First-principles data

r2SCAN+rVV10 gives AuSn3Se2 [I4/mmm] a volumetric mass density of 7.97 g/cc, a decomposition energy ΔE_d (compound minus competing phases) of 44 meV/atom, an E_coh of 3.59 eV atom⁻¹ and an electronic density of states at the Fermi level N(E_F) of 0.27 per eV per atom.
r2SCAN gives Cu10Sb3 [P63/m] a volumetric mass density of 9.00 g/cc, a decomposition energy ΔE_d (compound minus competing phases) of 85 meV/atom, an E_coh of 3.49 eV atom⁻¹ and an electronic density of states at the Fermi level N(E_F) of 0.21 per eV per atom.
r2SCAN predicts that orthorhombic perovskite VScO₃ has a volumetric mass density of 4.66 g/cc, a decomposition energy ΔE_d (compound minus competing phases) of 40 meV/atom and an E_coh of 6.65 eV atom⁻¹.
HSE06 gives Be₁₅CaSe₁₆ [P-3m1, No. 164] a volumetric mass density of 4.69 g/cc and a decomposition energy ΔE_d (compound minus competing phases) of 545 meV/atom.
r2SCAN predicts that Hf9W4Se [P63/mmc] has a volumetric mass density of 14.13 g/cc, a decomposition energy ΔE_d (compound minus competing phases) of 6 meV/atom, an E_coh of 6.81 eV atom⁻¹ and an electronic density of states at the Fermi level N(E_F) of 0.73 per eV per atom.
r2SCAN+rVV10 gives CsLiGa2Te2Se2 [C2/m] a volumetric mass density of 4.64 g/cc, a decomposition energy ΔE_d (compound minus competing phases) of 69 meV/atom and an E_coh of 3.26 eV atom⁻¹.
r2SCAN gives rutile ruthenium dioxide a volumetric mass density of 7.03 g/cc, a decomposition energy ΔE_d (compound minus competing phases) of -208 meV/atom, an E_coh of 5.19 eV atom⁻¹ and an electronic density of states at the Fermi level N(E_F) of 0.38 per eV per atom. Experimentally, it has a density of 7.05 g/cm³ and a cohesive energy of 5.02 eV per atom (heats of formation).
r2SCAN gives Zn₆La₁₂CsGe₅AsO₁₃ [P2/m, No. 10] a volumetric mass density of 6.15 g/cc, a decomposition energy ΔE_d (compound minus competing phases) of 22 meV/atom and an E_coh of 5.42 eV atom⁻¹.
r2SCAN+rVV10 predicts that Cd₃₀Hg₄Te [P3, No. 143] has a volumetric mass density of 9.03 g/cc.
r2SCAN gives MgLi₆Te₄ [P6₃mc, No. 186] a volumetric mass density of 3.51 g/cc, a decomposition energy ΔE_d (compound minus competing phases) of 71 meV/atom and an E_coh of 2.94 eV atom⁻¹.
r2SCAN gives Zr3N4 [Pnma] a volumetric mass density of 6.62 g/cc, a decomposition energy ΔE_d (compound minus competing phases) of 70 meV/atom and an E_coh of 6.91 eV atom⁻¹. As measured, Zr3N4 (cubic (c-Zr3N4), I-43d) has a density of 7.15 g/cm³.
HSE06 gives Ga₁₅Cd₁₆SbO₁₆N₁₆ [P1, No. 1] a volumetric mass density of 6.55 g/cc and a decomposition energy ΔE_d (compound minus competing phases) of 152 meV/atom.
r2SCAN+U gives Al₂Ni₂NaGe₂SbO₁₂ [C2, No. 5] a volumetric mass density of 4.51 g/cc and a decomposition energy ΔE_d (compound minus competing phases) of 39 meV/atom.
r2SCAN+rVV10 predicts that ordered Hg₀.₂₅Zn₀.₇₅S [Pmn2₁, No. 31] has a volumetric mass density of 5.26 g/cc, a decomposition energy ΔE_d (compound minus competing phases) of 18 meV/atom and an E_coh of 3.04 eV atom⁻¹.
r2SCAN gives Nb₆Rb₂P₃S₆ [P-62m, No. 189] a volumetric mass density of 4.89 g/cc, a decomposition energy ΔE_d (compound minus competing phases) of 16 meV/atom, an E_coh of 5.30 eV atom⁻¹ and an electronic density of states at the Fermi level N(E_F) of 0.17 per eV per atom.
r2SCAN+rVV10 predicts that Zn4HfS6 [P2/m] has a volumetric mass density of 4.58 g/cc, a decomposition energy ΔE_d (compound minus competing phases) of 84 meV/atom and an E_coh of 4.01 eV atom⁻¹.